When monoclinic Ca2YNi4Ga2 (#12) is calculated with DFT (r2SCAN), the shear modulus is 29.0 GPa, the Young's modulus is 77.6 GPa, the Poisson ratio is 0.34, the density is 5.57 g/cm³, the hydrostatic bulk modulus is 78.3 GPa and the universal anisotropy index is 1.2. We ran r²SCAN+rVV10 on Sr2MnGeSe5 (Cmc21) and found that its shear modulus is 22.5 GPa, its Young's modulus is 57.6 GPa, its Poisson ratio is 0.28, its density is 5.00 g/cm³, its hydrostatic bulk modulus is 42.2 GPa and its universal anisotropy index is 0.58. When Sr5Te4Se (I4/mmm) is calculated with r²SCAN+rVV10, the shear modulus is 24.4 GPa, the Young's modulus is 60.2 GPa, the Poisson ratio is 0.24, the density is 4.77 g/cm³, the hydrostatic bulk modulus is 37.9 GPa and the universal anisotropy index is 0.92. When CsPbF3 (Pm-3m) is measured, the density is 6 g/cm³. We ran DFT (r2SCAN) on cubic CsPbF3 (Pm-3m) and found that its shear modulus is 18.0 GPa, its Young's modulus is 47.7 GPa, its Poisson ratio is 0.33, its density is 5.84 g/cm³, its hydrostatic bulk modulus is 45.9 GPa and its universal anisotropy index is 2.2. We ran DFT (r2SCAN) on orthorhombic CaAg2ZnIn (#44) and found that its shear modulus is 15.9 GPa, its Young's modulus is 43.5 GPa, its Poisson ratio is 0.37, its density is 6.65 g/cm³, its hydrostatic bulk modulus is 50.6 GPa and its universal anisotropy index is 2.5. We ran DFT (r2SCAN) on rhombohedral Pd4As3Se5 (#146) and found that its shear modulus is 34.5 GPa, its Young's modulus is 92.8 GPa, its Poisson ratio is 0.35, its density is 7.40 g/cm³, its hydrostatic bulk modulus is 100 GPa and its universal anisotropy index is 0.09. When tetragonal ordered SrZn2Ge1.5Si0.5 (#115) is calculated with DFT (r2SCAN), the shear modulus is 37.0 GPa, the Young's modulus is 93.8 GPa, the Poisson ratio is 0.27, the density is 5.70 g/cm³, the hydrostatic bulk modulus is 66.9 GPa and the universal anisotropy index is 0.15. We ran DFT (r2SCAN) on monoclinic W2NiPt8 (#12) and found that its shear modulus is 98.9 GPa, its Young's modulus is 264 GPa, its Poisson ratio is 0.33, its density is 20 g/cm³, its hydrostatic bulk modulus is 264 GPa and its universal anisotropy index is 0.48. We ran DFT (r2SCAN) on tetragonal Zr5Ni4Al (#83) and found that its shear modulus is 45.0 GPa, its Young's modulus is 122 GPa, its Poisson ratio is 0.36, its density is 7.01 g/cm³, its hydrostatic bulk modulus is 140 GPa and its universal anisotropy index is 0.39. We ran DFT (r2SCAN) on ThCoGa4 (Cmcm) and found that its shear modulus is 57.1 GPa, its Young's modulus is 146 GPa, its Poisson ratio is 0.28, its density is 8.94 g/cm³, its hydrostatic bulk modulus is 109 GPa and its universal anisotropy index is 0.30. When SrRh3Si2 (P6/mmm) is calculated with DFT (r2SCAN), the shear modulus is 87.6 GPa, the Young's modulus is 222 GPa, the Poisson ratio is 0.27, the density is 7.52 g/cm³, the hydrostatic bulk modulus is 156 GPa and the universal anisotropy index is 0.11. When orthorhombic Y2IrAuGa4 (#38) is calculated with DFT (r2SCAN), the shear modulus is 56.3 GPa, the Young's modulus is 145 GPa, the Poisson ratio is 0.28, the density is 9.46 g/cm³, the hydrostatic bulk modulus is 109 GPa and the universal anisotropy index is 0.75. When Ca2Au3Si (Pmm2) is calculated with DFT (r2SCAN), the shear modulus is 29.5 GPa, the Young's modulus is 77.5 GPa, the Poisson ratio is 0.31, the density is 8.90 g/cm³, the hydrostatic bulk modulus is 59.4 GPa and the universal anisotropy index is 0.80. When monoclinic MgCl2·2H2O (#12) is calculated with r²SCAN+rVV10, the shear modulus is 13.3 GPa, the Young's modulus is 34.4 GPa, the Poisson ratio is 0.29, the density is 1.99 g/cm³, the hydrostatic bulk modulus is 23.9 GPa and the universal anisotropy index is 1.4. Experimentally, Li4SiO4 (P21/m) has a Young's modulus of 138 GPa (ceramic), a Poisson's ratio of 0.24 (polycrystal, 293 K, 10% porosity) and a density of 2.33 g/cm³. When orthorhombic lithium orthosilicate (Li4SiO4) (#63) is calculated with DFT (r2SCAN), the shear modulus is 59.8 GPa, the Young's modulus is 149 GPa, the Poisson ratio is 0.25, the density is 2.48 g/cm³, the hydrostatic bulk modulus is 97.9 GPa and the universal anisotropy index is 0.04. When In2GaCrO6 (R3) is calculated with r²SCAN+U, the shear modulus is 87.5 GPa, the Young's modulus is 228 GPa, the Poisson ratio is 0.30, the density is 6.76 g/cm³, the hydrostatic bulk modulus is 188 GPa and the universal anisotropy index is 0.21.